Calculated properties

Compound & Case & Method & Remark & Diffusion barrier of the Si vacancy along [310] [eV] & Diffusion barrier of the Si vacancy along [$\bar{1}$30] [eV] & Self-interstitial migration barrier along [310] (Si) [eV] & Self-interstitial migration barrier along [$\bar{1}$30] (Si) [eV] \\
\hline
Si self-diffusion along the Σ5 (001) twist grain boundary in diamond-cubic Si & charge state q = 0 & DFT-PBEsol & not checked against measurements & 1.55 & 1.55 & 0.86 & 0.93 \\